Simulation summary

amorphous Ga2O3, O atom (bonded to 3 Ga; 2.30 Å from the defect) at an O vacancy (charge 0; the missing O was bonded to 4 Ga; nearest metals Ga at 1.5 Å, Ga at 1.8 Å, Ga at 2.3 Å, Ga at 2.3 Å and Ga at 3.4 Å) by DFT-r2SCAN (remark: not checked against measurements; a learned potential made the glass; with the core hole its sign may differ) => initial-state O 1s binding energy relative to the average for oxygen in the defect-free film 0.56 eV, initial-state contribution to the O 1s binding energy shift, referenced to the same atom with no defect present 0.24 eV
amorphous In-Ga-Zn-O (In:Ga:Zn = 1:2:1), O atom (bonded to 2 In, 1 Ga and 1 Zn; to 2 In and 1 Ga without the defect; 3.14 Å from the defect) at interstitial H (charge -1; as H on metal; nearest metals Zn at 1.6 Å, Ga at 1.8 Å, In at 3.1 Å, Ga at 3.2 Å and Ga at 3.2 Å) by HSE06 on r²SCAN geometries (remark: such values missed their lab check; a learned potential made the glass; usually not the lowest form at this charge; the sign means little, as η is near 1) => oxygen-17 quadrupolar coupling C_Q -3.50 MHz
gas-phase reaction [ScPh3]2 → 2 ScPh3 by a collision-limit estimate on r²SCAN-D4//PBE0-D3(BJ) (remark: not checked against measurements) => log10 of an upper bound on the high-pressure rate constant in s⁻¹ at 200 °C -7.9, log10 of an upper bound on the high-pressure rate constant in s⁻¹ at 300 °C -2.9, log10 of an upper bound on the high-pressure rate constant in s⁻¹ at 400 °C 0.6
zinc-blende gallium(III) arsenide (F-43m), B-H pair (B_Ga–H_i), lowest formation energy configuration for each q by DFT-HSE06 => defect level E(+1/0) − E_v, hydrostatic strain with ΔV/V₀ = -1.5% 0.436 eV, defect level E(+1/0) − E_v, hydrostatic strain with ΔV/V₀ = +1.5% 0.404 eV, thermodynamic transition level +1/0 above the valence band edge for -2% biaxial strain on (001), in the most stable defect orientation 0.385 eV, thermodynamic transition level +1/0 above the valence band edge for +2% biaxial strain on (001), in the most stable defect orientation 0.299 eV, defect level E(+1/0) − E_v in the most stable orientation, uniaxially stressed along [110] to -1% strain 0.342 eV, defect level E(+1/0) − E_v in the most stable orientation, uniaxially stressed along [110] to +1% strain 0.375 eV
gaseous PMe2(NCO)⁻, doublet, in loosely held pieces, anion of: (isocyanato)dimethylphosphine by ωB97X-D3(BJ) (remark: the ion is at best metastable) => net atomic charge of phosphorus in the Hirshfeld scheme -0.01 e, integrated spin density on the P atom (Hirshfeld partitioning) 0.81
the gas-phase dissociation SiMe2(iPr) → SiMe(iPr) + CH3 by r²SCAN-D4//ωB97X-D3(BJ) (remark: not checked against measurements) => bond dissociation energy (BDE) at 0 K 2.81 eV
the aqueous cleavage of the Si-O bond of Si(OSiH3)2(OH)-OSiH3 (a cluster model of SiO2) by water, 3 further explicit waters, in pure water, associative path by ωB97M-V/SMD//B3LYP-D4 (remark: this method missed its lab check) => effective activation Gibbs energy at 25 °C (maximum rise above the lowest preceding minimum, reactants included) 82.1 kJ/mol, log₁₀(k_TST/s⁻¹) per bond (pure H₂O, 25 °C) -1.6
Cl2 on fluorinated monoclinic HfO2(-111) with 18.3 F/nm², molecularly adsorbed at 0.76 per nm² by r²SCAN+rVV10 (remark: the surface is metastable, as it has a lower form) => Q_Bader(adsorbate), net 0.03 e, adsorption-induced vacuum level shift -0.17 eV
monoclinic (P21/c) HfO2 with Y on 3.12% of the cation sites, Gd on 3.12% of the cation sites and compensating vacancies on 1.56% of the O sites, stress-free, one quasi-random Hf30YGdO63 cell by DFT-PBEsol (remark: not checked against measurements) => pseudocubic lattice parameter, shortest axis 5.118 angstrom, second-longest pseudocubic lattice parameter 5.196 angstrom, longest pseudocubic lattice constant 5.287 angstrom
an adlayer of CH3C on Co(0001), 0.85 nm² cell by r²SCAN+rVV10//rev-vdW-DF2 (remark: not checked against measurements; a forced packing, past saturation; its magnetic state may differ from rev-vdW-DF2's) => average formation energy per adsorbate at a coverage of 11.8 nm⁻², relative to gas-phase CH4 and H2 2.51 eV, average formation energy per adsorbate at a coverage of 12.9 nm⁻², relative to gas-phase CH4 and H2 3.05 eV
amorphous InGaZnO4 of low density (5.53 g/cm³), O atom (neighbours Ga at 1.85 Å (which has 5 O), Zn at 1.97 Å (5 O), Zn at 1.98 Å (5 O); 2.31 Å from the defect) with the most spin in its sphere at interstitial H (charge 0; as H on metal; nearest metals Zn at 1.8 Å, Zn at 1.8 Å, Zn at 2.8 Å, Ga at 3.1 Å and Ga at 3.1 Å) by DFT-r2SCAN (remark: a learned potential made the glass; the structure isn't a minimum in HSE06; this form is never the stable one in HSE06) => ¹⁷O Fermi contact term -41.0 MHz, smallest-magnitude principal component of the oxygen-17 hyperfine interaction -3.0 MHz, ¹⁷O hyperfine tensor eigenvalue of second-largest magnitude -3.0 MHz, principal ¹⁷O hyperfine coupling constant of largest magnitude -116 MHz
silicon-I, interstitial Y (Y_i), lowest formation energy configuration for each q by DFT-HSE06 (remark: the spin is unsure) => triply degenerate eigenvalue of the elastic dipole tensor (q = 0, > 0 for dilatation of the crystal) 12.3 eV
TaI3* → TaI2* + I* on the Al-terminated Al3Ta(110) surface by RPBE//rev-vdW-DF2 => forward activation barrier from the adsorbed reactant 0.31 eV
amorphous In-Ga-Zn-O (In:Ga:Zn = 1:1:2), O atom (neighbours Zn at 1.96 Å (which has 3 O), Zn at 2.02 Å (4 O), In at 2.19 Å (6 O), Ga at 2.23 Å (6 O), In at 2.37 Å (4 O); 3.15 Å from the defect) at an O vacancy holding one H (charge 0; as H on metal; the missing O was bonded to 2 Ga and 1 Zn; nearest metals In at 1.9 Å, Zn at 2.2 Å, Ga at 2.7 Å, In at 3.0 Å and Ga at 3.1 Å) by HSE06 on r²SCAN geometries (remark: not checked against measurements; a learned potential made the glass; it may ionize in a larger cell; this form is never the stable one in HSE06) => ¹⁷O Fermi contact term -106 MHz, smallest-magnitude principal component of the oxygen-17 hyperfine interaction -88.0 MHz, ¹⁷O hyperfine tensor eigenvalue of second-largest magnitude -88.0 MHz, principal ¹⁷O hyperfine coupling constant of largest magnitude -142 MHz
a-GaZnO (Ga:Zn = 1:2), O atom (bonded to 1 Ga and 3 Zn; 3.58 Å from the defect) at an O vacancy holding one H (charge +1; as H on metal; the missing O was bonded to 4 Zn; nearest metals Zn at 1.8 Å, Zn at 2.0 Å, Zn at 2.5 Å, Zn at 3.0 Å and Ga at 3.0 Å) by HSE06 on r²SCAN geometries (remark: such values missed their lab check; a learned potential made the glass) => oxygen-17 quadrupolar coupling C_Q -3.14 MHz
gas-phase dissociative electron attachment e⁻ + Te(tBu)F → Te(tBu) + F⁻ by CCSD(T)//ωB97X-D3(BJ) (remark: not checked against measurements) => E_th (thermochemical, 0 K) 0.30 eV